When Na4NiPtSe4 (Cm) is calculated with GGA-PBEsol, the average distance d_avg from Pt to the 4 nearest atoms is 2.453 Å and the average distance d_avg from Ni to the 4 nearest atoms is 2.349 Å.